DFT results

crystal & symmetry & theory & spectral reflectance R(λ) at 450 nm [%] & spectral reflectance R(λ) at 550 nm [%] & spectral reflectance R(λ) at 633 nm [%] & spectral reflectance R(λ) at 650 nm [%] \\
\hline
In$_{3}$Rh$_{3}$Zn & R-3m & r2SCAN meta-GGA & 50 & 60 & 63 & 63 \\
GaLaSi & Pmma & r2SCAN meta-GGA & 43 & 51 & 56 & 57 \\
AsSb$_{5}$Sc$_{6}$ & C2/m & r2SCAN meta-GGA & 45 & 43 & 44 & 44 \\
Hf$_{2}$Ir$_{9}$Sc & P4/mmm & r2SCAN meta-GGA & 41 & 53 & 58 & 57 \\
InNSnSr$_{2}$ & P2$_{1}$/m & r2SCAN+rVV10 & 46 & 44 & 40 & 40 \\
GePd$_{6}$Sr$_{2}$ & C2/m & r2SCAN meta-GGA & 49 & 52 & 55 & 55 \\
Se$_{8}$SnZr$_{4}$ & R-3m & r2SCAN+rVV10 & 33 & 42 & 36 & 36 \\
AgCd$_{2}$GaO$_{4}$ & I-42m & r2SCAN meta-GGA & 13 & 14 & 14 & 15 \\
ordered BaGa$_{1.5}$Al$_{2.5}$ & P-4m2 & r2SCAN meta-GGA & 65 & 61 & 59 & 58 \\
AgSe$_{2}$ & C2/m & r2SCAN+rVV10 & 26 & 31 & 44 & 45 \\
HfZr4Ru & C2/m & r2SCAN meta-GGA & 56 & 55 & 58 & 58 \\
SrCoGe3 & I4mm & r2SCAN meta-GGA & 51 & 50 & 52 & 54 \\